Computed values

In-Zn-O in the amorphous phase (In:Zn at. ratio 1:2), O atom (bonded to 3 In and 1 Zn; to 3 In and 2 Zn without the defect; 3.27 Å from the defect) at interstitial H (charge -1; as H on metal; nearest metals Zn at 1.7 Å, In at 2.0 Å, Zn at 2.7 Å, In at 2.8 Å and Zn at 2.9 Å)
functional: HSE06 on r2SCAN geometries
remark: such values missed their lab check; a learned potential made the glass; usually not the lowest form at this charge; includes a lasting rearrangement of the glass
quadrupole coupling C_Q of ¹⁷O: 2.50 MHz

Ga-Zn-O in the amorphous phase (Ga:Zn at. ratio 1:2), O atom (bonded to 4 Zn; 2.73 Å from the defect) at an O vacancy holding two H (charge +2; as one H on metal and a hydroxyl; the missing O was bonded to 4 Zn; nearest metals Zn at 1.8 Å, Zn at 1.9 Å, Zn at 2.1 Å, Zn at 2.4 Å and Zn at 3.4 Å)
functional: DFT-r2SCAN
remark: such values missed their lab check; a learned potential made the glass
quadrupole coupling C_Q of ¹⁷O: 3.62 MHz
field-gradient asymmetry η: 0.27

amorphous In-Ga oxide (In:Ga = 2:1), O atom (of a hydroxyl; neighbours Ga at 1.86 Å (which has 5 O), In at 2.16 Å (5 O); H at 1.026 Å; 1.03 Å from the defect) at interstitial H (charge +1; as a hydroxyl; nearest metals In at 2.3 Å, Ga at 2.4 Å, Ga at 2.7 Å, In at 3.0 Å and In at 3.2 Å)
functional: HSE06 on r2SCAN geometries
remark: such values missed their lab check; a learned potential made the glass; the sign means little, as η is near 1
quadrupole coupling C_Q of ¹⁷O: -3.88 MHz
field-gradient asymmetry η: 0.94

Ga-Zn-O in the amorphous phase (Ga:Zn at. ratio 1:1), O atom (bonded to 1 Ga and 2 Zn; 3.65 Å from the defect) at interstitial H (charge -1; as a hydroxyl; nearest metals Zn at 2.5 Å, Ga at 2.6 Å, Ga at 2.6 Å, Zn at 2.7 Å and Zn at 2.9 Å)
functional: HSE06 on r2SCAN geometries
remark: such values missed their lab check; a learned potential made the glass; metals trap two of the electrons
quadrupole coupling C_Q of ¹⁷O: 5.45 MHz

a-In–Ga–Zn–O with cation ratio In:Ga:Zn = 5:1:6, O atom (bonded to 4 In; 3.80 Å from the defect) at an O vacancy with one H 2.0 Å away (charge -1; as H on metal; the missing O was bonded to 1 In, 1 Ga and 1 Zn; the metals nearest to the vacant site are Zn at 1.6 Å, Ga at 1.7 Å, In at 2.3 Å, Zn at 3.4 Å and In at 3.4 Å)
functional: HSE06 on r2SCAN geometries
remark: such values missed their lab check; a learned potential made the glass; it may ionize in a larger cell; metals trap two of the electrons, and in HSE06 such forms are almost never as stable as charge +1
quadrupole coupling C_Q of ¹⁷O: 2.13 MHz

a-In–Ga–Zn–O with cation ratio In:Ga:Zn = 2:3:1, O atom (bonded to 3 In and 1 Ga; 3.01 Å from the defect) at an O vacancy (charge 0; the missing O was bonded to 2 In and 2 Ga; nearest metals Ga at 1.7 Å, In at 1.9 Å, Ga at 2.6 Å, In at 2.7 Å and Ga at 3.6 Å)
functional: LAK on r2SCAN geometries
remark: such values missed their lab check; a learned potential made the glass
quadrupole coupling C_Q of ¹⁷O: -3.04 MHz

a-In–Ga–Zn–O with cation ratio In:Ga:Zn = 2:1:1, O atom (bonded to 1 In and 2 Ga at 1.88 to 2.21 Å), defect-free, melt-quenched sample 8
functional: r2SCAN with semicore states
remark: such values missed their lab check; a learned potential made the glass
quadrupole coupling C_Q of ¹⁷O: 5.39 MHz

a-In–Ga–Zn–O with cation ratio In:Ga:Zn = 3:2:1, O atom (bonded to 3 In and 1 Zn; 2.88 Å from the defect) at an O vacancy holding two H (charge +2; as one H on metal and a hydroxyl; the missing O was bonded to 2 In, 1 Ga and 1 Zn; nearest metals Zn at 1.8 Å, Ga at 1.9 Å, In at 2.8 Å, In at 2.8 Å and In at 3.2 Å)
functional: HSE06 on r2SCAN geometries
remark: such values missed their lab check; a learned potential made the glass; the sign means little, as η is near 1
quadrupole coupling C_Q of ¹⁷O: 1.95 MHz

a-In–Ga–Zn–O with cation ratio In:Ga:Zn = 1:3:6, O atom (bonded to 1 In and 2 Zn at 1.84 to 2.13 Å), defect-free, melt-quenched sample 8
functional: LAK on r2SCAN geometries
remark: such values missed their lab check; a learned potential made the glass
quadrupole coupling C_Q of ¹⁷O: 5.41 MHz

a-In–Ga–Zn–O with cation ratio In:Ga:Zn = 5:1:3, O atom (bonded to 1 In, 1 Ga and 1 Zn at 1.79 to 2.20 Å), defect-free, melt-quenched sample 5
functional: LAK on r2SCAN geometries
remark: such values missed their lab check; a learned potential made the glass
quadrupole coupling C_Q of ¹⁷O: -4.65 MHz

amorphous Ga-Zn oxide (Ga:Zn = 2:1), O atom (bonded to 2 Ga and 1 Zn; to 2 Ga and 2 Zn without the defect; 2.90 Å from the defect) at an O vacancy (charge 0; the missing O was bonded to 3 Ga; nearest metals Ga at 1.6 Å, Ga at 1.7 Å, Zn at 3.4 Å, Zn at 3.4 Å and Ga at 3.5 Å)
functional: DFT-r2SCAN
remark: such values missed their lab check; a learned potential made the glass; includes a lasting rearrangement of the glass
quadrupole coupling C_Q of ¹⁷O: 4.15 MHz
field-gradient asymmetry η: 0.88

In-Ga-O in the amorphous phase (In:Ga at. ratio 1:5), O atom (bonded to 1 In and 2 Ga; 3.86 Å from the defect) at interstitial H (charge -1; as H on metal; nearest metals Ga at 1.5 Å, Ga at 2.7 Å, Ga at 2.9 Å, In at 3.2 Å and Ga at 3.3 Å)
functional: DFT-r2SCAN
remark: such values missed their lab check; a learned potential made the glass; usually not the lowest form at this charge; includes a lasting rearrangement of the glass
quadrupole coupling C_Q of ¹⁷O: 3.92 MHz
field-gradient asymmetry η: 0.27

In-Ga-O in the amorphous phase (In:Ga at. ratio 1:2), O atom (bonded to 1 In and 3 Ga; 3.17 Å from the defect) at an O vacancy holding one H (charge +1; as H on metal; the missing O was bonded to 2 Ga; nearest metals Ga at 1.8 Å, Ga at 2.0 Å, Ga at 2.7 Å, In at 3.3 Å and In at 3.6 Å)
functional: DFT-r2SCAN
remark: such values missed their lab check; a learned potential made the glass; the sign means little, as η is near 1
quadrupole coupling C_Q of ¹⁷O: -3.61 MHz
field-gradient asymmetry η: 0.92

Ga-Zn-O in the amorphous phase (Ga:Zn at. ratio 1:5), O atom (bonded to 4 Zn; 2.84 Å from the defect) at interstitial H (charge -1; as H on metal; nearest metals Zn at 1.6 Å, Zn at 1.7 Å, Zn at 2.7 Å, Zn at 2.9 Å and Zn at 3.0 Å)
functional: DFT-r2SCAN
remark: such values missed their lab check; a learned potential made the glass; usually not the lowest form at this charge; includes a lasting rearrangement of the glass
quadrupole coupling C_Q of ¹⁷O: 3.05 MHz
field-gradient asymmetry η: 0.45

amorphous In-Ga-Zn oxide (In:Ga:Zn = 3:1:1), O atom (bonded to 3 In at 2.10 to 2.14 Å), defect-free, quenched sample 8
functional: r2SCAN with semicore states
remark: such values missed their lab check; a learned potential made the glass
quadrupole coupling C_Q of ¹⁷O: 4.42 MHz

a-In–Ga–Zn–O with cation ratio In:Ga:Zn = 1:2:1, O atom (bonded to 3 In and 1 Ga at 1.86 to 2.29 Å), defect-free, melt-quenched sample 8
functional: LAK on r2SCAN geometries
remark: such values missed their lab check; a learned potential made the glass
quadrupole coupling C_Q of ¹⁷O: 1.65 MHz

In-Ga-O in the amorphous phase (In:Ga at. ratio 1:1), O atom (bonded to 2 In and 1 Ga at 1.93 to 2.12 Å), defect-free, melt-quenched sample 5
functional: LAK on r2SCAN geometries
remark: such values missed their lab check; a learned potential made the glass
quadrupole coupling C_Q of ¹⁷O: 2.27 MHz

In-Zn-O in the amorphous phase (In:Zn at. ratio 2:1), O atom (bonded to 4 In at 2.15 to 2.28 Å), defect-free, melt-quenched sample 4
functional: r2SCAN with semicore states
remark: such values missed their lab check; a learned potential made the glass
quadrupole coupling C_Q of ¹⁷O: 1.67 MHz

In-Zn-O in the amorphous phase (In:Zn at. ratio 1:5), O atom (neighbours Zn at 1.96 Å (which has 5 O), Zn at 1.99 Å (4 O), Zn at 2.01 Å (4 O), In at 2.08 Å (4 O); 2.57 Å from the defect) at an O vacancy holding one H (charge -1; as H on metal; the missing O was bonded to 2 In and 1 Zn; nearest metals In at 1.7 Å, Zn at 1.8 Å, In at 2.6 Å, Zn at 2.8 Å and In at 3.0 Å)
functional: LAK on r2SCAN geometries
remark: such values missed their lab check; a learned potential made the glass; it may ionize in a larger cell; metals trap two of the electrons, and in HSE06 such forms are almost never as stable as charge +1
quadrupole coupling C_Q of ¹⁷O: 1.25 MHz
field-gradient asymmetry η: 0.03

In$_{2}$O$_{3}$ with an amorphous structure, O atom (bonded to 4 In; 2.62 Å from the defect) at an O vacancy (charge +2; the missing O was bonded to 4 In; nearest metals In at 2.5 Å, In at 2.5 Å, In at 2.5 Å, In at 2.7 Å and In at 3.5 Å)
functional: HSE06 on r2SCAN geometries
remark: such values missed their lab check; a learned potential made the glass; the sign means little, as η is near 1
quadrupole coupling C_Q of ¹⁷O: -1.49 MHz

Ga-Zn-O in the amorphous phase (Ga:Zn at. ratio 5:1), O atom (bonded to 2 Ga and 1 Zn; 3.04 Å from the defect) (the lower in coupling of 2 such) at an O vacancy with one H 2.9 Å away (charge -1; as H on metal; the missing O was bonded to 3 Ga; the metals nearest to the vacant site are Ga at 1.5 Å, Ga at 1.6 Å, Ga at 2.1 Å, Ga at 3.1 Å and Ga at 3.5 Å)
functional: HSE06 on r2SCAN geometries
remark: such values missed their lab check; a learned potential made the glass; metals trap two of the electrons
quadrupole coupling C_Q of ¹⁷O: 5.72 MHz

InGaZnO$_{4}$ (amorphous, quench rate = 3 K/ps), O atom (bonded to 1 In, 1 Ga and 1 Zn; to 1 In, 1 Ga and 2 Zn without the defect; 2.85 Å from the defect) at an O vacancy with one H 3.7 Å away (charge -1; as H on metal; the missing O was bonded to 1 In, 1 Ga and 2 Zn; the metals nearest to the vacant site are Ga at 1.2 Å, Ga at 1.7 Å, Ga at 2.8 Å, Zn at 3.0 Å and In at 3.3 Å)
functional: LAK on r2SCAN geometries
remark: such values missed their lab check; a learned potential made the glass; it may ionize in a larger cell; metals trap two of the electrons, and in HSE06 such forms are almost never as stable as charge +1
quadrupole coupling C_Q of ¹⁷O: 3.60 MHz

a-In–Ga–Zn–O with cation ratio In:Ga:Zn = 2:1:3, O atom (bonded to 2 Ga and 1 Zn; 3.52 Å from the defect) at interstitial H (charge -1; as H on metal; nearest metals Zn at 1.7 Å, Ga at 1.8 Å, In at 2.6 Å, Ga at 3.0 Å and Zn at 3.0 Å)
functional: DFT-r2SCAN
remark: such values missed their lab check; a learned potential made the glass; usually not the lowest form at this charge
quadrupole coupling C_Q of ¹⁷O: 3.95 MHz
field-gradient asymmetry η: 0.86

In-Zn-O in the amorphous phase (In:Zn at. ratio 1:3), O atom (bonded to 1 In and 3 Zn; 3.80 Å from the defect) at an O vacancy holding one H (charge +1; as H on metal; the missing O was bonded to 3 In and 1 Zn; nearest metals In at 2.0 Å, In at 2.3 Å, Zn at 2.6 Å, In at 2.7 Å and In at 3.6 Å)
functional: HSE06 on r2SCAN geometries
remark: such values missed their lab check; a learned potential made the glass
quadrupole coupling C_Q of ¹⁷O: 3.73 MHz